compound; space group; case; functional; result
HfTi3CN2; P1; -1.6% uniaxial strain along [100]; PBEsol; "mean density of states in a window of roughly ±0.4 eV centred on E_F 0.340 states/eV per atom; total energy per atom referenced to zero strain 3.067 meV/atom; applied uniaxial stress (σ > 0 for tension) -5.455 GPa"
tetragonal ZrTaTi₂V₂Ru₂; P4̄m2; -; PBEsol; average volume per atom 15.3 Å³ per atom